Computed values

Compound; Space group; Case; Method; Remark; Magnetic moment per atom [Bohr magnetons per atom]
rhombohedral intermetallic Co3PtNi3; R3m; +2% axial strain in the [0001] direction; revPBE; -; 1.04
FeI2; P-3m1; -; vdW-DF; -; 1.33
cubic Ca2Fe21B6 (calcium iron boride); Fm-3m; -; DFT (PBE); -; 1.51
Co5Ge2Si3; P4/mmm; -; DFT (PBE); -; 0.30
monoclinic intermetallic RuCo3; C2/m; fixed FeCo3 cell; DFT-LDA; -; 0.52
trigonal ordered ReSe0.5Te1.5; P3m1; -; r2SCAN+rVV10; -; 0.31
Co2GaSn; P4/mmm; at 6 GPa; DFT (PBEsol); -; 0.33
orthorhombic RbCoRhF6 (rubidium cobalt rhodium fluoride); Imma; -; r2SCAN meta-GGA; -; 0.00
orthorhombic intermetallic Fe3Co2Ni; Cmmm; +2% biaxial strain in (001), no Poisson relaxation; DFT (PBE); -; 2.09
orthorhombic intermetallic CoAg; Cmmm; -; DFT-LDA; -; 0.84
K2ReBr6; Fm-3m; on the lattice of K2ReCl6; DFT (PBEsol); -; 0.33
monoclinic MnPbSnO5 (manganese lead tin oxide); C2/m; -; PBE+U; -; 0.38
MgMnSe2; P-4m2; -; HSE06 hybrid DFT; -; 0.00
monoclinic MoSn2S6 (molybdenum tin sulfide); C2/m; -; optB88-vdW; -; 0.07
CsTiCl3; P63/mmc; -1% biaxial strain in the (0001) plane; DFT (PBE); doubtful: the k-mesh, or the interpolation on it, may be too coarse; 0.23
cubic Sr2FeCuO6 (strontium iron copper oxide); Fm-3m; -; revPBE; -; 0.34
HgMnF5; P21/c; -; PBE+U; -; 0.57
tetragonal EuSrVO4 (europium strontium vanadium oxide); I4mm; -; LAK; -; 1.14
tetragonal intermetallic CoFeNi2; P4mm; -2% axial strain in the [001] direction; DFT (PBE); -; 1.37
NdLaBr4 (neodymium lanthanum bromide); -; nanosheet; DFT (PBEsol); -; 0.70
hexagonal intermetallic ErPt5; P6/mmm; -2.4% axial strain in the [11-20] direction; DFT (PBEsol); -; 0.43
orthorhombic KVOSe; Pmm2; -; DFT-LDA; -; 0.50
rhombohedral Ca3MnPtO6 (calcium manganese platinum oxide); R-3c; -; r2SCAN meta-GGA; -; 0.00
Li4NiF7; F-43m; -; DFT (PBE); doubtful; 0.08